| compound | space group | system | functional | remark | result |
|---|---|---|---|---|---|
| PbNbO₃ | Pm3̄m | - | PBEsol | - | cell volume per atom 13.4 Å^3/atom |
| Cu2CdSnO4 | C2/m | +1.5% biaxial strain in the (001) plane | PBE | - | a-axis lattice constant 12.10 Å; b lattice parameter 3.343 Å; lattice parameter c 5.925 Å; density 5.980 g/cc; average distance from each atom to its closest neighbor 1.959 Å; shortest Cu–neighbor distance in the first coordination shell 1.881 Å |
| KMgSb | P4/nmm | - | r2SCAN+D4 | - | electron band mass 0.29 m₀ |
| Pd₂Si | P6̄2m | under 5 GPa pressure | PBEsol | without LO-TO splitting | top zone-centre optical mode 385 cm-1 |
| NbCrGe | P-62m | - | PBEsol | - | a-axis lattice constant 6.690 Å; lattice parameter c 3.324 Å; density 8.411 g/cc; average distance from each atom to its closest neighbor 2.499 Å |
| Ge₃Si₅ | P3m1 | under biaxial strain of -0.5% in the (0001) plane | PET-MAD-S 1.6 (machine-learned potential) | - | lowest optical phonon frequency at Γ (imaginary shown as negative) 68.20 cm-1 |
| Zr2S3Se | P-3m1 | - | GFN1-xTB (tight binding) | doubtful: it relaxed to a cell whose proportions differ from the given one's by over 8% | bulk modulus K 52 GPa |
| Y₂CoAgBi₂ | R3m | under biaxial strain of +1% in the (0001) plane | MACE-MPA-0 (machine-learned potential) | - | strain energy 1.561 meV atom⁻¹; mean biaxial stress (tension positive) 0.980 GPa |
| HgCdSTe | R3m | under 2 GPa pressure | PBEsol | - | cell volume per atom 28.3 Å^3/atom |
| CaTaPd₄P₄ | C2/m | - | r2SCAN | - | electronic density of states near the Fermi level (within about 0.2 eV) 0.222 states/eV per atom |
| Mg₃O₂S | P3̄m1 | - | WC | - | cell volume per atom 12.1 Å^3/atom |
| Sr2CuO4 | I4/mmm | -1.5% uniaxial strain along [001] | LDA | doubtful | electronic density of states near the Fermi level (within about 0.2 eV) 0.429 states/eV per atom |